Computed values

LAK gives BaRuGa3 (space group I4mm, no. 107) a ΔH$_{f}$ of -0.33 eV atom⁻¹.